{"formula": "KAsP2O8", "sg": "P-3, trigonal", "xc": "DFT-r2SCAN", "field gradient Vzz (K) [×10²¹ V/m²]": 2.52, "field gradient's asymmetry (K)": 0.00, "quadrupole coupling size (K) [MHz]": 3.67, "highest NQR line (K) [MHz]": 1.84, "field gradient Vzz (As) [×10²¹ V/m²]": 0.32, "field gradient's asymmetry (As)": 0.00}
{"formula": "Rb2Ag2BaCl6", "sg": "C2/m, monoclinic", "xc": "r2SCAN+rVV10", "field gradient Vzz (Ba) [×10²¹ V/m²]": -8.41, "field gradient's asymmetry (Ba)": 0.46, "quadrupole coupling size (Ba) [MHz]": 48.0, "highest NQR line (Ba) [MHz]": 24.8}
{"formula": "Ti8In2Sb", "sg": "C2/m, monoclinic", "xc": "DFT-r2SCAN", "field gradient Vzz (In) [×10²¹ V/m²]": -8.73, "field gradient's asymmetry (In)": 0.34, "quadrupole coupling size (In) [MHz]": 163, "highest NQR line (In) [MHz]": 26.9, "field gradient Vzz (Sb) [×10²¹ V/m²]": 4.40, "field gradient's asymmetry (Sb)": 0.73}
{"formula": "Rb3Ni2PaO6", "sg": "C2/m, monoclinic", "xc": "r2SCAN+U", "field gradient Vzz (Ni) [×10²¹ V/m²]": -0.86, "field gradient's asymmetry (Ni)": 0.44, "quadrupole coupling size (Ni) [MHz]": 3.38, "highest NQR line (Ni) [MHz]": 1.74}
{"formula": "Ca3Al2Sn4", "sg": "C2/m, monoclinic", "xc": "DFT-r2SCAN", "field gradient Vzz (Al) [×10²¹ V/m²]": 1.26, "field gradient's asymmetry (Al)": 0.41, "quadrupole coupling size (Al) [MHz]": 4.48, "highest NQR line (Al) [MHz]": 1.30}
{"formula": "ZnSn2Bi", "sg": "R3m", "xc": "r2SCAN+rVV10", "field gradient Vzz (Zn) [×10²¹ V/m²]": 3.28, "field gradient's asymmetry (Zn)": 0.00, "quadrupole coupling size (Zn) [MHz]": 9.69, "highest NQR line (Zn) [MHz]": 2.91, "field gradient Vzz (Bi) [×10²¹ V/m²]": 19.3, "field gradient's asymmetry (Bi)": 0.00}
{"formula": "Sc2HfAlN", "sg": "P4/mmm", "xc": "DFT-r2SCAN", "field gradient Vzz (Sc) [×10²¹ V/m²]": -7.11, "field gradient's asymmetry (Sc)": 0.30, "quadrupole coupling size (Sc) [MHz]": 37.8, "highest NQR line (Sc) [MHz]": 8.02, "field gradient Vzz (Hf) [×10²¹ V/m²]": -46.8, "field gradient's asymmetry (Hf)": 0.00}
{"formula": "NbPt2Zn", "sg": "P4/mmm, tetragonal", "xc": "DFT-r2SCAN", "field gradient Vzz (Zn) [×10²¹ V/m²]": -0.29, "field gradient's asymmetry (Zn)": 0.00, "quadrupole coupling size (Zn) [MHz]": 0.841, "highest NQR line (Zn) [MHz]": 0.252}